DFT results

silicon nitride wet-etch step in which water, aided by H3PO4, cleaves the Si-N bond of the model cluster Si(NH2)2(OH)-NHSiH3 in aqueous solution, 1 M etchant, 3 more waters treated explicitly, associative channel by PBE0-D3(BJ)/SMD//B3LYP-D4 (remark: this method missed its lab check; in ωB97M-V/SMD it lies below a neighboring minimum, so is no barrier from that side) -> Gibbs energy of the sixth transition state relative to the separated reactants (H transfer, 25 °C) -29.8 kJ/mol, Gibbs energy of the seventh transition state relative to the separated reactants (H transfer, 25 °C) -29.7 kJ/mol